Computed values

We ran r2SCAN+rVV10 on the reaction Si-O + H2O → Si-OH + H-O of one molecule with one Si-O bond in Si$_2$N$_2$O in non-crystalline form (at one 1.63 Å bond picked for a low transition state, with the attacked Si bonded to 3 O and 1 N, and the leaving O to 2 Si at an angle of 122° to the bond, before the molecule comes) (remark: a learned potential made the glass) and found that its Bader charge of the attacked Si is 3.19 e and its Bader charge of the leaving O is -1.63 e.
We ran r2SCAN+rVV10 on the reaction Si-Si + H2O → Si-OH + H-Si of one molecule with one Si-Si bond in amorphous SiO_x (x = 1.75) in a supercell of composition Si$_{40}$O$_{70}$ (at one 2.32 Å bond picked for a low transition state and as typical, with the attacked Si bonded to 3 O and 1 Si, and the leaving Si to 3 O and 1 Si at angles of 103°, 111° and 119° to the bond, with the molecule beside it, before it reacts) (remark: the glass is a bond-switching model) and found that its Bader charge of the attacked Si is 2.66 e, its Bader charge of the leaving Si is 2.27 e, its Bader charge of the molecule's O is -1.26 e and its Bader charge of the transferred H is 0.64 e.
We ran r2SCAN+rVV10 on the reaction Si-H + HCl → Si-Cl + H2 of one molecule with one Si-H bond in hydrogenated amorphous SiC with 42 atomic percent hydrogen (simulated as Si$_{40}$C$_{44}$H$_{60}$) (at one 1.49 Å bond picked for a low transition state, with the attacked Si bonded to 1 H and 3 C, and the leaving H to 1 Si, at the transition state) (remark: the glass is a bond-switching model) and found that its Bader charge of the attacked Si is 2.69 e, its Bader charge of the leaving H is -0.20 e, its Bader charge of the molecule's Cl is -0.70 e and its Bader charge of the transferred H is 0.13 e.
When the reaction Si-O + H2 → Si-H + H-O of one molecule with one Si-O bond in amorphous organosilicate dielectric (SiCOH) containing one -CH3 group per silicon atom (simulated as Si$_{22}$C$_{22}$O$_{33}$H$_{66}$) (at one 1.63 Å bond picked as typical, with the attacked Si bonded to 3 O and 1 C, and the leaving O to 2 Si at an angle of 148° to the bond, with the molecule beside it, before it reacts) is calculated with r2SCAN+rVV10 (remark: the glass is a bond-switching model), the Bader charge of the attacked Si is 3.15 e, the Bader charge of the leaving O is -1.65 e, the Bader charge of the molecule's attacking H is -0.03 e and the Bader charge of the transferred H is 0.02 e.
When the reaction Si-O + HF → Si-F + H-O of one molecule with one Si-O bond in Si$_{32}$P$_4$O$_{74}$ supercell representing PSG with Si/P = 8 (at one 1.63 Å bond picked for a low transition state, with the attacked Si bonded to 4 O, and the leaving O to 2 Si at an angle of 127° to the bond, before the molecule comes) is calculated with r2SCAN+rVV10 (remark: the glass is a bond-switching model), the Bader charge of the attacked Si is 3.27 e and the Bader charge of the leaving O is -1.62 e.
We ran r2SCAN+rVV10 on the reaction Si-CH3 + HCl → Si-Cl + CH4 of one molecule with one Si-CH3 bond in Si$_{30}$C$_{10}$O$_{55}$H$_{30}$ model of organosilicate glass (SiCOH) with a methyl-to-silicon ratio of 1:3 (at one 1.83 Å bond picked as typical, with the attacked Si bonded to 3 O and 1 C, and the leaving C to 3 H and 1 Si at angles of 109°, 111° and 112° to the bond, with the molecule beside it, before it reacts) (remark: the glass is a bond-switching model) and found that its Bader charge of the attacked Si is 3.16 e, its Bader charge of the leaving C is -0.77 e, its Bader charge of the molecule's Cl is -0.42 e and its Bader charge of the transferred H is 0.39 e.
We ran r2SCAN+rVV10 on the reaction Si-N + NH3 → Si-NH2 + H-N of one molecule with one Si-N bond in Hf$_2$Si$_2$O$_5$N$_2$ in non-crystalline form (at one 1.69 Å bond picked as typical, with the attacked Si bonded to 2 O and 2 N, and the leaving N to 3 Si at angles of 120° and 151° to the bond, at the transition state) (remark: a learned potential made the glass; other bonds change too; the attacked bond doesn't fully break) and found that its Bader charge of the attacked Si is 3.13 e, its Bader charge of the leaving N is -2.14 e, its Bader charge of the molecule's N is -1.53 e and its Bader charge of the transferred H is 0.49 e.
When the reaction Si-O + HBr → Si-Br + H-O of one molecule with one Si-O bond in carbon-bridged OSG (SiCOH) with bridging CH$_2$:O = 1:3 (model Si$_{32}$C$_{16}$O$_{48}$H$_{32}$) (at one 1.63 Å bond picked for a low transition state, with the attacked Si bonded to 3 O and 1 C, and the leaving O to 2 Si at an angle of 130° to the bond, at the transition state) is calculated with r2SCAN+rVV10 (remark: the glass is a bond-switching model; the attacked bond doesn't fully break), the Bader charge of the attacked Si is 3.04 e, the Bader charge of the leaving O is -1.54 e, the Bader charge of the molecule's Br is -0.66 e and the Bader charge of the transferred H is 0.64 e.
We ran r2SCAN+rVV10 on the reaction Si-H + HF → Si-F + H2 of one molecule with one Si-H bond in a-SiCN:H with 39 at.% H (modeled as Si$_{36}$N$_{22}$C$_{28}$H$_{54}$) (at one 1.49 Å bond picked for a low transition state, with the attacked Si bonded to 1 H, 2 N and 1 C, and the leaving H to 1 Si, with the molecule beside it, before it reacts) (remark: the glass is a bond-switching model) and found that its Bader charge of the attacked Si is 2.90 e, its Bader charge of the leaving H is -0.69 e, its Bader charge of the molecule's F is -0.77 e and its Bader charge of the transferred H is 0.70 e.
We ran r2SCAN+rVV10 on the reaction Si-Si + HF → Si-F + H-Si of one molecule with one Si-Si bond in amorphous SiO_x (x = 1.5) in a supercell of composition Si$_{44}$O$_{66}$ (at one 2.33 Å bond picked as typical, with the attacked Si bonded to 1 O and 3 Si, and the leaving Si to 3 O and 1 Si at angles of 105°, 110° and 115° to the bond, before the molecule comes) (remark: the glass is a bond-switching model) and found that its Bader charge of the attacked Si is 1.00 e and its Bader charge of the leaving Si is 2.25 e.
When the reaction Si-O + H2O → Si-OH + H-O of one molecule with one Si-O bond in amorphous SiO$_2$ (densified) (at one 1.61 Å bond picked as typical, with the attacked Si bonded to 4 O, and the leaving O to 2 Si at an angle of 143° to the bond, with the molecule beside it, before it reacts) is calculated with r2SCAN+rVV10 (remark: the glass is a bond-switching model; other bonds change too), the Bader charge of the attacked Si is 3.28 e, the Bader charge of the leaving O is -1.63 e, the Bader charge of the molecule's O is -1.33 e and the Bader charge of the transferred H is 0.66 e.
We ran r2SCAN+rVV10 on the reaction Si-C + HF → Si-F + H-C of one molecule with one Si-C bond in amorphous SiOCN with 11 at.% H (Si$_{40}$O$_{40}$N$_{18}$C$_{10}$H$_{14}$ model) (at one 1.98 Å bond picked for a low product, with the attacked Si bonded to 3 O and 1 C, and the leaving C to 2 H and 2 Si at angles of 101°, 102° and 140° to the bond, with the molecule beside it, before it reacts) (remark: the glass is a bond-switching model) and found that its Bader charge of the attacked Si is 3.09 e, its Bader charge of the leaving C is -1.35 e, its Bader charge of the molecule's F is -0.79 e and its Bader charge of the transferred H is 0.75 e.
When the reaction Si-H + NH3 → Si-NH2 + H2 of one molecule with one Si-H bond in amorphous silicon nitride with 20 at.% incorporated H (SiN:H, simulated as Si$_{44}$N$_{62}$H$_{26}$) (at one 1.49 Å bond picked for a low product, with the attacked Si bonded to 1 H and 3 N, and the leaving H to 1 Si, with the molecule beside it, before it reacts) is calculated with r2SCAN+rVV10 (remark: the glass is a bond-switching model), the Bader charge of the attacked Si is 2.99 e, the Bader charge of the leaving H is -0.68 e, the Bader charge of the molecule's N is -1.22 e and the Bader charge of the transferred H is 0.42 e.
When the reaction Si-CH3 + H2O → Si-OH + CH4 of one molecule with one Si-CH3 bond in porous organosilicate glass (SiCOH) with a CH3:Si ratio of 2:3 (Si$_{27}$C$_{18}$O$_{45}$H$_{54}$ model) (at one 1.84 Å bond picked for a low product, with the attacked Si bonded to 3 O and 1 C, and the leaving C to 3 H and 1 Si at angles of 110°, 111° and 111° to the bond, at the transition state) is calculated with r2SCAN+rVV10 (remark: the glass is a bond-switching model), the Bader charge of the attacked Si is 3.19 e, the Bader charge of the leaving C is -0.59 e, the Bader charge of the molecule's O is -1.35 e and the Bader charge of the transferred H is 0.44 e.
When the reaction Si-C + H2 → Si-H + H-C of one molecule with one Si-C bond in amorphous SiBCN with 8 at.% H (Si$_{28}$B$_{24}$N$_{54}$C$_8$H$_{10}$ model) (at one 1.82 Å bond picked for a low transition state, with the attacked Si bonded to 3 N and 1 C, and the leaving C to 1 B and 2 Si at angles of 106° and 133° to the bond, before the molecule comes) is calculated with r2SCAN+rVV10 (remark: the glass is a bond-switching model), the Bader charge of the attacked Si is 3.04 e and the Bader charge of the leaving C is -2.58 e.
We ran r2SCAN+rVV10 on the reaction Si-O + H2 → Si-H + H-O of one molecule with one Si-O bond in fluorinated silicate glass (SiOF) containing 7 at.% F (Si$_{36}$F$_8$O$_{68}$ cell) (at one 1.62 Å bond picked for a low transition state, with the attacked Si bonded to 1 F and 3 O, and the leaving O to 2 Si at an angle of 122° to the bond, in the product) (remark: the glass is a bond-switching model) and found that its Bader charge of the attacked Si is 3.12 e, its Bader charge of the leaving O is -1.46 e, its Bader charge of the molecule's attacking H is -0.64 e and its Bader charge of the transferred H is 0.66 e.
When the reaction Si-O + HCl → Si-Cl + H-O of one molecule with one Si-O bond in hydrogen-free a-SiOC containing 9 at.% carbon (Si$_{42}$C$_{10}$O$_{64}$ cell) (at one 1.65 Å bond picked for a low transition state, with the attacked Si bonded to 3 O and 1 C, and the leaving O to 2 Si at an angle of 92° to the bond, in the product) is calculated with r2SCAN+rVV10 (remark: the glass is a bond-switching model), the Bader charge of the attacked Si is 3.04 e, the Bader charge of the leaving O is -1.45 e, the Bader charge of the molecule's Cl is -0.73 e and the Bader charge of the transferred H is 0.65 e.
When the reaction Si-O + HF → Si-F + H-O of one molecule with one Si-O bond in BSG oxide with a 4:15 B-to-Si atomic ratio (simulation cell Si$_{30}$B$_8$O$_{72}$) (at one 1.62 Å bond picked for a low transition state, with the attacked Si bonded to 4 O, and the leaving O to 2 Si at an angle of 130° to the bond, in the product) is calculated with r2SCAN+rVV10 (remark: the glass is a bond-switching model; the attacked bond doesn't fully break), the Bader charge of the attacked Si is 3.28 e, the Bader charge of the leaving O is -1.55 e, the Bader charge of the molecule's F is -0.87 e and the Bader charge of the transferred H is 0.69 e.
When the reaction Si-O + H2 → Si-H + H-O of one molecule with one Si-O bond in SiO$_2$ (amorphous, Si:OH = 6:1, model formula Si$_{36}$O$_{75}$H$_6$) (at one 1.61 Å bond picked as typical, with the attacked Si bonded to 4 O, and the leaving O to 2 Si at an angle of 134° to the bond, before the molecule comes) is calculated with r2SCAN+rVV10 (remark: the glass is a bond-switching model), the Bader charge of the attacked Si is 3.27 e and the Bader charge of the leaving O is -1.63 e.
We ran r2SCAN+rVV10 on the reaction Si-N + H2O → Si-OH + H-N of one molecule with one Si-N bond in Si$_4$O$_5$N$_2$ in non-crystalline form (at one 1.73 Å bond picked as typical, with the attacked Si bonded to 2 O and 2 N, and the leaving N to 3 Si at angles of 107° and 129° to the bond, with the molecule beside it, before it reacts) (remark: a learned potential made the glass; other bonds change too) and found that its Bader charge of the attacked Si is 3.18 e, its Bader charge of the leaving N is -2.32 e, its Bader charge of the molecule's O is -1.31 e and its Bader charge of the transferred H is 0.68 e.
When the reaction Si-O + H2O → Si-OH + H-O of one molecule with one Si-O bond in Al$_2$SiO$_5$ in non-crystalline form (at one 1.6 Å bond picked as typical, with the attacked Si bonded to 4 O, and the leaving O to 2 Si at an angle of 137° to the bond, in the product) is calculated with r2SCAN+rVV10 (remark: a learned potential made the glass; other bonds change too; the attacked bond doesn't fully break), the Bader charge of the attacked Si is 3.25 e, the Bader charge of the leaving O is -1.52 e, the Bader charge of the molecule's O is -1.53 e and the Bader charge of the transferred H is 0.68 e.
When the reaction Si-H + NH3 → Si-NH2 + H2 of one molecule with one Si-H bond in a-SiCN:H with 21 at.% H (modeled as Si$_{46}$N$_{32}$C$_{26}$H$_{28}$) (at one 1.49 Å bond picked for a low transition state, with the attacked Si bonded to 1 H and 3 C, and the leaving H to 1 Si, before the molecule comes) is calculated with r2SCAN+rVV10 (remark: the glass is a bond-switching model), the Bader charge of the attacked Si is 2.72 e and the Bader charge of the leaving H is -0.67 e.
When the reaction Si-H + H2O → Si-OH + H2 of one molecule with one Si-H bond in hydrogenated amorphous silicon, with 10% H (modelled as H12Si108) (at one 1.5 Å bond picked for a low product, with the attacked Si bonded to 1 H and 3 Si, and the leaving H to 1 Si, at the transition state) is calculated with r2SCAN+rVV10 (remark: a learned potential made the glass), the Bader charge of the attacked Si is 0.89 e, the Bader charge of the leaving H is -0.53 e, the Bader charge of the molecule's O is -1.36 e and the Bader charge of the transferred H is 0.49 e.